When Au/Al(111) (single adatom, 1.5% biaxial tensile strain) is calculated with r2SCAN+rVV10, the d(ad–Al), shortest, most stable site is 2.48 Å, the had at the global-minimum site (zero at the clean surface's outermost atom) is 1.75 Å, the net Bader charge at the lowest-energy adsorption site is -1.46 e, the abs(ms) of the adatom from Hirshfeld partitioning, lowest-energy adsorption site is 0.00 μB and the E_hcp − E_fcc is 0.049 eV. We ran r2SCAN+rVV10 on a single S adatom on bare AlN(10-10) and found that its nearest-neighbor Al distance at the saddle point of the minimum-barrier hop is 2.25 Å, its height above the topmost atom of the clean surface at the saddle point of the lowest-barrier hop is 1.88 Å, its Bader charge at the transition state for the most favourable hop is -0.82 e and its absolute Hirshfeld spin moment of the adatom at the saddle point of the easiest hop is 0.46 μB.